Simulation summary

crystal  symmetry  case  method  remark  result  experiment
intermetallic VPt3  P6_3/mmc  -  vdW-DF-cx  -  net spin moment 0.14 μ_B/atom  VPt3 (Cu3Au type, Pm-3m): saturation moment per atom = 0.0253 μB (atomically ordered)
ScB6As7  R3  -  HSE06  -  calculated energy gap 1.76 eV  -
Ba5SnS6  C2/m  -  PBEsol  -  volume 30.4 Å³ per atom  -
lutetium oxide Lu3O  P6_3/mcm  +1.6% (10-10) biaxial strain  MS-B86bl  -  calculated energy gap 0.00 eV  -
rubidium silver gold bromide Rb8AgAuBr6  Immm  -  r²SCAN  -  ΔEf -1.56 eV atom⁻¹  -
AuAgPd6In4  P3m1  -  MACE-MPA-0 (machine-learned potential)  -  single-crystal elastic constant C11 167.7 GPa; single-crystal elastic constant C12 110.8 GPa; single-crystal elastic constant C13 59.57 GPa; single-crystal elastic constant C33 165.0 GPa; single-crystal elastic constant C44 17.63 GPa  -
rubidium scandium bismuth sulfide Rb2Sc2Bi2S  I4/mmm  -  r²SCAN-L  doubtful: it includes the strain energy of another functional's geometry  ΔEf -1.08 eV atom⁻¹  -
RuCu4Ag4  I4/mmm  -  SOGGA11  doubtful: it includes the strain energy of another functional's geometry  ΔEf 0.31 eV atom⁻¹  -
SrLa2TiO6  R-3  on the lattice of SrLa2SnO6  PBEsol  -  harmonic mean of the directional hole effective masses 1.631 m0; Hill shear modulus 47.48 GPa; E_Hill 116.9 GPa; single-crystal elastic constant C11 172.5 GPa; single-crystal elastic constant C12 59.18 GPa  -
Mo2S2SeTe  P3m1  ε_biax = -3% in the (0001) plane, all other strains zero  LDA  -  average electron effective mass 0.49 m0  -
lanthanum yttrium aluminum oxide LaYAl2O6  P4/mmm  -  DD-RSH-CAM  -  calculated energy gap 5.62 eV  -
intermetallic BaSrZn6In  P-3m1  P-3m1 ordering, 0% unlike pairs  BLYP  -  DOS within ~0.4 eV of EF 0.479 states/eV per atom  -
Na6H4ClF  C2/m  -  HSE06  -  volumetric mass density 1.769 g/cm3; average nearest-neighbour interatomic distance 2.400 Å; unit-cell edge length a 18.15 Å; lattice parameter b 3.510 Å; cell parameter along the c axis 6.144 Å; β angle of the conventional unit cell 109.5 °  -
intermetallic Pt5FeZn4  P4/mmm  -  PBEsol  -  DOS within ~0.2 eV of EF 0.375 states/eV per atom; spin polarisation of the electronic states near the Fermi level -32.32 %; highest spin moment of any atom 2.981 μB  -
strontium palladium fluoride SrPdF5  Immm  at the lattice parameters of CaPdF5  PBEsol  -  calculated energy gap 0.00 eV  -
FeB-type zirconium monogermanide  -  -2.25% (001) biaxial strain  CHGNet 0.3.0 (machine-learned potential)  -  energy difference ΔE with respect to the unstrained lattice 9.464 meV atom⁻¹; mean in-plane stress σ∥ (positive = tensile) -4.215 GPa  -